First-principles data

Q: What does B3LYP give for orthorhombic NdFeO₃ (remark: 4f levels left out)?
A: The theoretical bandgap energy is 3.53 eV.
As measured, it has an optical gap of 2.06 eV (orthorhombic).

Q: What does r2SCAN0 give for CsSmCdSe₃ (space group Cmcm, no. 63) (on the r2SCAN+rVV10 structure) (remark: 4f levels left out)?
A: The theoretical bandgap energy is 3.98 eV.
Experimentally, it has a band gap of 2.47 eV (single crystal, (010) face).